crystal, space group, case, functional, result
hexagonal TiMoAlN, P-6m2, -, DFT (LDA), N(E) within ~0.2 eV of E_F 0.480 states/eV per atom
orthorhombic Ag8CuNi, Cmmm, (001)-plane biaxial strain: -1.5%, DFT-HSE06, N(E) within ~0.2 eV of E_F 0.244 states/eV per atom; strain energy 2.373 meV/atom; average in-plane stress (tensile positive) -1.590 GPa
tetragonal CaRu2P2, I4/mmm, -, DFT (LDA), N(E) within ~0.2 eV of E_F 0.276 states/eV per atom
rhombohedral FeCr2SnO6, R3, -, DFT-PBEsol, N(E) within ~0.2 eV of E_F 0.500 states/eV per atom; spin polarisation near the Fermi level 98.68 %; largest on-site spin moment 3.394 Bohr magnetons
monoclinic Au4CuIn, C2/m, keeping the Au4AgIn lattice, DFT-HSE06, N(E) within ~0.2 eV of E_F 0.264 states/eV per atom
Mg4AuAl, I422, -, BEEF-vdW, N(E) within ~0.2 eV of E_F 0.409 states/eV per atom
cubic TiNiCuAl, F-43m, -, BLYP, N(E) within ~0.2 eV of E_F 0.548 states/eV per atom; mean carrier speed at the Fermi energy 3.095 10⁵ m/s
VFeO3, R3, -, WC, N(E) within ~0.2 eV of E_F 0.850 states/eV per atom; spin polarisation near the Fermi level 12.60 %; largest on-site spin moment 3.355 Bohr magnetons
tetragonal Ba4SnP, P4/mmm, -, DFT-r2SCAN, "N(E) within ~0.2 eV of E_F 0.592 states/eV per atom; direction-averaged ω_p 1.825 eV; bare in-plane plasma frequency ω_p,ab 1.745 eV; c-axis Drude plasma frequency 1.975 eV; (ρλ)_avg over directions 45.90 10⁻¹⁶ Ω m²; resistivity–mean free path product in the basal plane 48.12 10⁻¹⁶ Ω m²"
orthorhombic TiNb2, Cmcm, -, DFT-r2SCAN, N(E) within ~0.2 eV of E_F 1.397 states/eV per atom
orthorhombic TaAl, Cmcm, -, DFT (LDA), N(E) within ~0.2 eV of E_F 0.468 states/eV per atom; mean carrier speed at the Fermi energy 5.088 10⁵ m/s
FeRhCoSi, F-43m, -, DFT-PBEsol, N(E) within ~0.2 eV of E_F 1.414 states/eV per atom; mean carrier speed at the Fermi energy 2.008 10⁵ m/s; spin polarisation near the Fermi level -71.55 %; largest on-site spin moment 2.838 Bohr magnetons